Compound  System  Method  Remark  Vibrational frequency in the harmonic approximation [1/cm]
α-quartz SiO2(0001) with 9.7 geminal SiOH/nm²  gain peak (mostly the O-H stretch of hydrogen-bonded OH bonded to Si) in the infrared difference spectrum (after less before, reacting groups only, field normal to the surface, 20 cm-1 line width) of the step O-H* + HfCl4 → O-HfCl3* + HCl, cell area 1.4 nm²  r2SCAN+rVV10  such values missed their lab check in r2SCAN+rVV10; the product may have lower forms  3345